Calculated properties

Crystal, Space group, Functional, Result
InPaO4, I41/amd, hybrid DFT (HSE06), calculated minimum vertical gap between the valence and conduction bands 3.91 eV
Cr2WN4, Fd-3m, DFT (PBE), calculated density 7.74 g/cm3; formation energy with respect to competing phases 65 meV/atom; cohesive energy of the solid 5.78 eV per atom
LuY2O4I, P4/mmm, hybrid DFT (HSE06), volume 18 Å³/atom
NiCrF6, Fm-3m, r²SCAN+U, calculated minimum vertical gap between the valence and conduction bands 1.17 eV
molybdenum(IV) chloride, P-1, r²SCAN+U+rVV10, total magnetic moment per atom 0.0 μB per atom
LiBi2AuSe4, C2/c, DFT (r2SCAN), total magnetic moment per atom 0.0 μB per atom
Li2SbO4, Imma, DFT (PBE), total magnetic moment per atom 0.1 μB per atom
K2UO4, I4/mmm, DFT (r2SCAN), calculated density 5.08 g/cm3; formation energy with respect to competing phases -65 meV/atom; cohesive energy of the solid 5.50 eV per atom
Y3Ni2, C2/m, DFT (r2SCAN), total magnetic moment per atom 0.1 μB per atom
CsIn2SbO6, C2/m, DFT (r2SCAN), shear modulus G 24 GPa; modulus of elasticity 63 GPa
Ra3Fe4CrO12, C2, r²SCAN+U, total magnetic moment per atom 0.0 μB per atom
Co5Pt13Sn2, P4/mmm, DFT (PBE), volume 15 Å³/atom